DFT results

Crystal	Space group	Case	Method	Remark	Result
ordered In<sub>0.8</sub>Al<sub>0.2</sub>As<sub>0.2</sub>Sb<sub>0.8</sub>	P1, no. 1	Sn<sub>In</sub> (site 4 of 4), site fraction 1/12	optB88-vdW	doubtful: it includes the strain energy of another functional's geometry	substitution energy 0.48 eV
Ga1 Mg4 Zn1	-	(110)-oriented film, around 12 angstroms thick, outermost gallium swapped out for aluminum	PBEsol	-	workfunction 3.87 eV
Fe2 Ni5 Pt2(100) slab	C2/m, no. 12	film thickness 12.0 Å	HSE06	-	DOS within ~0.2 eV of E<sub>F</sub> 0.301 states/eV per atom; spin polarization around the Fermi energy -22.33 %; maximum local spin moment 3.300 μB
Al2 Au1 Ba1 Ge1(100) slab	I4mm, no. 107	film thickness 6.6 Å	HSE06	-	workfunction 3.47 eV
ordered WSe<sub>1.5</sub>Te<sub>0.5</sub>	Pmm2, no. 25	Se<sub>i</sub><sup>0</sup>, supercell size: 24 atoms	r2SCAN+rVV10	-	largest atomic shift in the host crystal 1.980 Å
BiRhBr6	C2	sheet, 2 layers	LDA	-	cleaving energy 0.18 J/m²
Ca4Zn2Al	R-3m	(10-11) surface, 8.7 Å film	r²SCAN	-	workfunction 2.50 eV
Ca1 Ge1 Nb1	I4/mmm, no. 139	-	r²SCAN	-	a-axis length 4.029 Å; lattice constant c 16.20 Å; ρ 5.193 g/cm^3; average nearest-neighbour interatomic distance 2.858 Å; average distance from Ge to its 9 nearest neighbors 2.939 Å
Ti3MnRh2	P4/mmm	neutral Mn vacancy, 24-atom cell	MVS	-	DOS within ~0.4 eV of E<sub>F</sub> 0.710 states/eV per atom
ordered Sr<sub>0.75</sub>Ca<sub>0.25</sub>PdAg	Pmm2, no. 25	-	PET-OMat-S (machine-learned potential)	-	G<sub>H</sub> 25.95 GPa; VRH-averaged elastic modulus E 68.54 GPa; highest Gamma-point phonon wavenumber of the calculated cell 189.1 1/cm; CaPdAg–SrPdAg mixing energy (Imma endmembers as reference) 2.087 meV/atom; Hill-averaged Poisson ratio 0.320; longitudinal wave speed c<sub>L</sub> in a polycrystal 3.670 km/s
Mg1 S3 Sr2(10-10) slab	P-3m1, no. 164	film thickness 7.0 Å	HISS	-	ionization potential 5.69 eV
ordered Zr<sub>3</sub>Ga<sub>0.5</sub>Al<sub>0.5</sub>	P-6m2, no. 187	v<sub>Zr</sub><sup>0</sup> (site 1 of 2), 24-atom supercell, elemental reference states	PET-OMat-S (machine-learned potential)	-	defect formation energy 1.69 eV